Computed values

crystal & case & method & remark & result \\
\hline
amorphous InGaZnO4 & Zn atom (bonded to 5 O; 3.48 Å from the defect) at an O vacancy (charge 0; the missing O was bonded to 2 Ga and 1 Zn; nearest metals Ga at 2.3 Å, Zn at 2.7 Å, Ga at 3.1 Å, Ga at 3.2 Å and Zn at 3.5 Å) & DFT (r2SCAN) & such values missed their lab check; a learned potential made the glass; includes a lasting rearrangement of the glass & ⁶⁷Zn quadrupolar coupling constant C_Q 10.9 MHz; quadrupolar asymmetry 0.55 \\
a-In-Zn-O (cation ratio In:Zn = 1:3) & Zn atom (bonded to 4 O; to 5 O without the defect; 3.93 Å from the defect) at an O vacancy holding one H (charge -1; as H on metal; the missing O was bonded to 1 In and 3 Zn; nearest metals In at 1.4 Å, Zn at 1.8 Å, Zn at 2.1 Å, Zn at 2.7 Å and Zn at 3.3 Å) & DFT (r2SCAN) & such values missed their lab check; a learned potential made the glass; it may ionize in a larger cell; metals trap two of the electrons, and in HSE06 such forms are almost never as stable as charge +1; the sign means little, as η is near 1 & ⁶⁷Zn quadrupolar coupling constant C_Q -16.9 MHz; quadrupolar asymmetry 0.91 \\
amorphous In-Ga-Zn oxide (In:Ga:Zn = 1:2:1) & Zn atom (bonded to 4 O; 3.73 Å from the defect) at an O vacancy (charge +2; the missing O was bonded to 1 In and 2 Ga; nearest metals In at 1.8 Å, Ga at 1.9 Å, Ga at 2.2 Å, Ga at 3.5 Å and Zn at 3.7 Å) & DFT (r2SCAN) & such values missed their lab check; a learned potential made the glass; includes a lasting rearrangement of the glass & ⁶⁷Zn quadrupolar coupling constant C_Q 34.8 MHz; quadrupolar asymmetry 0.18 \\
a-In-Zn-O (cation ratio In:Zn = 1:2) & Zn atom (bonded to 5 O; 2.94 Å from the defect) at an O vacancy holding two H (charge 0; as two H on metals; the missing O was bonded to 2 In and 2 Zn; nearest metals Zn at 1.9 Å, In at 2.1 Å, In at 2.2 Å, Zn at 3.0 Å and Zn at 3.3 Å) & HSE06 on r²SCAN geometries & such values missed their lab check; a learned potential made the glass & ⁶⁷Zn quadrupolar coupling constant C_Q -17.9 MHz \\
amorphous In-Ga-Zn-O (In:Ga:Zn = 4:1:1) & Zn atom (bonded to 4 O at 1.87 to 2.11 Å), defect-free, melt-quenched sample 1 & DFT (r2SCAN) & such values missed their lab check; a learned potential made the glass & ⁶⁷Zn quadrupolar coupling constant C_Q -31.0 MHz; quadrupolar asymmetry 0.69 \\
amorphous In-Ga-Zn-O (In:Ga:Zn = 1:3:2) & Zn atom (bonded to 4 O at 1.97 to 2.14 Å), defect-free, melt-quenched sample 5 & r²SCAN with semicore states & such values missed their lab check; a learned potential made the glass & ⁶⁷Zn quadrupolar coupling constant C_Q -19.1 MHz \\
amorphous In-Ga-Zn oxide (In:Ga:Zn = 5:1:6) & Zn atom (bonded to 4 O at 1.95 to 2.05 Å), defect-free, quenched sample 1 & LAK on r²SCAN geometries & such values missed their lab check; a learned potential made the glass & ⁶⁷Zn quadrupolar coupling constant C_Q 21.6 MHz \\
amorphous In-Ga-Zn-O (In:Ga:Zn = 2:1:1) & Zn atom (bonded to 4 O at 1.94 to 2.01 Å), defect-free, melt-quenched sample 2 & HSE06 on r²SCAN geometries & such values missed their lab check; a learned potential made the glass & ⁶⁷Zn quadrupolar coupling constant C_Q 20.4 MHz \\
amorphous In-Ga-Zn-O (In:Ga:Zn = 3:2:1) & Zn atom (bonded to 4 O at 1.91 to 2.12 Å), defect-free, melt-quenched sample 1 & LAK on r²SCAN geometries & such values missed their lab check; a learned potential made the glass & ⁶⁷Zn quadrupolar coupling constant C_Q 17.3 MHz \\
amorphous In-Ga-Zn oxide (In:Ga:Zn = 1:1:2) & Zn atom (bonded to 4 O; 3.98 Å from the defect) at interstitial H (charge -1; as H on metal; nearest metals Zn at 1.7 Å, Ga at 1.7 Å, Zn at 2.9 Å, Zn at 3.0 Å and In at 3.3 Å) & LAK on r²SCAN geometries & such values missed their lab check; a learned potential made the glass; usually not the lowest form at this charge; includes a lasting rearrangement of the glass & ⁶⁷Zn quadrupolar coupling constant C_Q 34.1 MHz \\
a-Ga-Zn-O (cation ratio Ga:Zn = 1:5) & Zn atom (bonded to 4 O; 3.94 Å from the defect) at an O vacancy holding one H (charge -1; as H on metal; the missing O was bonded to 2 Ga and 1 Zn; nearest metals Ga at 1.7 Å, Zn at 1.8 Å, Ga at 2.5 Å, Zn at 3.1 Å and Zn at 3.3 Å) & HSE06 on r²SCAN geometries & such values missed their lab check; a learned potential made the glass; metals trap two of the electrons, and in HSE06 such forms are almost never as stable as charge +1 & ⁶⁷Zn quadrupolar coupling constant C_Q 20.7 MHz \\
amorphous In-Ga-Zn-O (In:Ga:Zn = 1:3:6) & Zn atom (bonded to 3 O; to 4 O without the defect; 1.75 Å from the defect) at an O vacancy (charge 0; the missing O was bonded to 1 In and 2 Zn; nearest metals Zn at 1.6 Å, Zn at 1.7 Å, In at 1.9 Å, Zn at 3.0 Å and Zn at 3.0 Å) & LAK on r²SCAN geometries & such values missed their lab check; a learned potential made the glass; the sign means little, as η is near 1 & ⁶⁷Zn quadrupolar coupling constant C_Q -13.7 MHz \\
a-In-Zn-O (cation ratio In:Zn = 1:5) & Zn atom (bonded to 4 O; 3.83 Å from the defect) at an O vacancy (charge +2; the missing O was bonded to 4 Zn; nearest metals Zn at 1.9 Å, Zn at 2.0 Å, Zn at 2.1 Å, Zn at 2.5 Å and Zn at 2.9 Å) & HSE06 on r²SCAN geometries & such values missed their lab check; a learned potential made the glass & ⁶⁷Zn quadrupolar coupling constant C_Q -18.3 MHz \\
amorphous In-Ga-Zn-O (In:Ga:Zn = 1:1:4) & Zn atom (bonded to 4 O; 2.06 Å from the defect) at an O vacancy holding one H (charge +1; as H on metal; the missing O was bonded to 4 Zn; nearest metals Zn at 2.1 Å, Zn at 2.3 Å, Zn at 2.4 Å, Zn at 2.6 Å and Zn at 3.3 Å) & DFT (r2SCAN) & such values missed their lab check; a learned potential made the glass; includes a lasting rearrangement of the glass & ⁶⁷Zn quadrupolar coupling constant C_Q 21.4 MHz; quadrupolar asymmetry 0.82 \\
amorphous In-Ga-Zn-O (In:Ga:Zn = 5:1:3) & Zn atom (bonded to 4 O; 3.66 Å from the defect) at an O vacancy (charge 0; the missing O was bonded to 3 In and 1 Ga; nearest metals In at 2.0 Å, In at 2.1 Å, In at 2.3 Å, Ga at 2.6 Å and In at 3.5 Å) & DFT (r2SCAN) & such values missed their lab check; a learned potential made the glass; it may ionize in a larger cell & ⁶⁷Zn quadrupolar coupling constant C_Q -21.9 MHz; quadrupolar asymmetry 0.67 \\
amorphous In-Ga-Zn-O (In:Ga:Zn = 3:1:2) & Zn atom (bonded to 4 O; 2.90 Å from the defect) at interstitial H (charge -1; as H on metal; nearest metals In at 1.7 Å, Ga at 1.9 Å, Zn at 2.9 Å, Ga at 3.0 Å and Ga at 3.2 Å) & HSE06 on r²SCAN geometries & such values missed their lab check; a learned potential made the glass; usually not the lowest form at this charge & ⁶⁷Zn quadrupolar coupling constant C_Q 22.1 MHz \\
amorphous In-Ga-Zn-O (In:Ga:Zn = 3:1:1) & Zn atom (bonded to 4 O; 3.43 Å from the defect) at interstitial H (charge -1; as H on metal; nearest metals Zn at 1.7 Å, In at 1.9 Å, Zn at 2.5 Å, Ga at 3.0 Å and In at 3.1 Å) & DFT (r2SCAN) & such values missed their lab check; a learned potential made the glass; usually not the lowest form at this charge & ⁶⁷Zn quadrupolar coupling constant C_Q -23.1 MHz; quadrupolar asymmetry 0.72 \\
amorphous In-Zn oxide (In:Zn = 1:1) & Zn atom (bonded to 4 O; 3.24 Å from the defect) at an O vacancy (charge +2; the missing O was bonded to 2 In and 2 Zn; nearest metals Zn at 2.3 Å, In at 2.5 Å, In at 2.7 Å, Zn at 3.1 Å and Zn at 3.2 Å) & HSE06 on r²SCAN geometries & such values missed their lab check; a learned potential made the glass & ⁶⁷Zn quadrupolar coupling constant C_Q 30.5 MHz \\
amorphous In-Ga-Zn-O (In:Ga:Zn = 2:2:1) & Zn atom (bonded to 3 O; 2.95 Å from the defect) at interstitial H (charge -1; as a hydroxyl; nearest metals Ga at 2.4 Å, Zn at 2.4 Å, Ga at 2.6 Å, In at 2.8 Å and Zn at 2.9 Å) & DFT (r2SCAN) & such values missed their lab check; a learned potential made the glass; it may ionize in a larger cell; metals trap two of the electrons, and in HSE06 such forms are almost never as stable as charge +1 & ⁶⁷Zn quadrupolar coupling constant C_Q 47.1 MHz; quadrupolar asymmetry 0.63 \\
amorphous In-Ga-Zn-O (In:Ga:Zn = 2:1:2) & Zn atom (bonded to 4 O at 1.93 to 2.05 Å), defect-free, melt-quenched sample 4 & LAK on r²SCAN geometries & such values missed their lab check; a learned potential made the glass; the sign means little, as η is near 1 & ⁶⁷Zn quadrupolar coupling constant C_Q 17.6 MHz \\
amorphous In-Ga-Zn oxide (In:Ga:Zn = 1:4:1) & Zn atom (bonded to 4 O; 3.91 Å from the defect) at an O vacancy (charge 0; the missing O was bonded to 3 Ga; nearest metals Ga at 1.5 Å, Ga at 1.7 Å, Ga at 2.3 Å, Ga at 3.1 Å and Zn at 3.1 Å) & HSE06 on r²SCAN geometries & such values missed their lab check; a learned potential made the glass & ⁶⁷Zn quadrupolar coupling constant C_Q 45.3 MHz \\
a-Ga-Zn-O (cation ratio Ga:Zn = 1:1) & Zn atom (bonded to 4 O; 3.31 Å from the defect) at interstitial H (charge -1; as H on metal; nearest metals Zn at 1.7 Å, Zn at 1.8 Å, Ga at 2.5 Å, Zn at 3.1 Å and Ga at 3.3 Å) & LAK on r²SCAN geometries & such values missed their lab check; a learned potential made the glass; usually not the lowest form at this charge & ⁶⁷Zn quadrupolar coupling constant C_Q -25.7 MHz \\
amorphous In-Ga-Zn oxide (In:Ga:Zn = 4:2:3) & Zn atom (bonded to 4 O; 3.03 Å from the defect) at an O vacancy holding one H (charge +1; as H on metal; the missing O was bonded to 1 In, 1 Ga and 1 Zn; nearest metals Ga at 1.9 Å, Zn at 2.3 Å, In at 2.6 Å, Zn at 3.0 Å and In at 3.5 Å) & DFT (r2SCAN) & such values missed their lab check; a learned potential made the glass & ⁶⁷Zn quadrupolar coupling constant C_Q 51.4 MHz; quadrupolar asymmetry 0.35 \\